| Formula | Space group | Case | Functional | Remark | Result |
|---|---|---|---|---|---|
| orthorhombic hafnium dioxide | Pca2₁, #29 | native oxygen interstitial paired with a native oxygen interstitial, charge +1, spin 1/2, about C1 symmetry, nucleus: O with 1 O at 1.43 Å and 3 Hf at 2.08 to 2.73 Å, part of the defect, 3.19 Å from the atom with the most spin | PBEsol on HSE06 geometries | this charge is never the stable one; the electron may be partly the host's own | isotropic ¹⁷O hyperfine constant A_iso -4.14 MHz; anisotropic ¹⁷O hyperfine coupling constant b (A∥ = a + 2b) -13.2 MHz; oxygen-17 quadrupole coupling constant (QCC) -15.9 MHz; spin-up minus spin-down electron count in the atom's Voronoi cell 0.076 electrons |
| alpha-aluminium oxide | - | germanium-on-aluminum substitution paired with a calcium-on-aluminum substitution, charge +2, spin 1, about C1 symmetry, nucleus: O with 3 Al at 1.86 to 1.93 Å and 1 Ca at 2.14 Å, 2.14 Å from the atom with the most spin | PBEsol on HSE06 geometries | - | isotropic ¹⁷O hyperfine constant A_iso -21.9 MHz; anisotropic ¹⁷O hyperfine coupling constant b (A∥ = a + 2b) -27.8 MHz; oxygen-17 quadrupole coupling constant (QCC) -4.52 MHz; spin-up minus spin-down electron count in the atom's Voronoi cell 0.344 electrons |
| monoclinic zirconium oxide | P2₁/c, #14 | molybdenum-on-zirconium substitution, charge 0, spin 1, about C1 symmetry, nucleus: O with 3 Zr at 2.17 to 2.27 Å, 1 Mo at 2.20 Å and 1 O at 2.50 Å, 2.2 Å from the atom with the most spin | PBEsol on HSE06 geometries | - | isotropic ¹⁷O hyperfine constant A_iso 1.12 MHz; anisotropic ¹⁷O hyperfine coupling constant b (A∥ = a + 2b) 1.84 MHz; oxygen-17 quadrupole coupling constant (QCC) -1.86 MHz; spin-up minus spin-down electron count in the atom's Voronoi cell 0.027 electrons |
| ordered Hf₀.₅Zr₀.₅O₂ | Pc, #7 | titanium-on-hafnium substitution paired with a gallium-on-hafnium substitution, polar orthorhombic phase, Hf and Zr in alternate (001) planes, charge 0, spin 1/2, about C1 symmetry, nucleus: O with 2 Hf at 2.06 to 2.13 Å and 1 Zr at 2.17 Å, 4.77 Å from the atom with the most spin | r²SCAN on HSE06 geometries | a lower, rearranged state exists; in a test radical the isotropic part was over 25% off the all-electron value | isotropic ¹⁷O hyperfine constant A_iso -8.05 MHz; anisotropic ¹⁷O hyperfine coupling constant b (A∥ = a + 2b) -6.80 MHz |
| tetragonal germanium oxide | - | copper-on-germanium substitution, charge +1, spin 2, about C2v symmetry, nucleus: O with 3 Ge at 1.87 to 1.90 Å, 4.34 Å from the atom with the most spin, mean of 2 alike | HSE06 | - | isotropic ¹⁷O hyperfine constant A_iso -1.63 MHz; anisotropic ¹⁷O hyperfine coupling constant b (A∥ = a + 2b) -0.84 MHz; oxygen-17 quadrupole coupling constant (QCC) 8.15 MHz; η 0.12; spin-up minus spin-down electron count in the atom's Voronoi cell 0.017 electrons; s-projected spin magnetization within the atom's PAW sphere 0.001 electrons |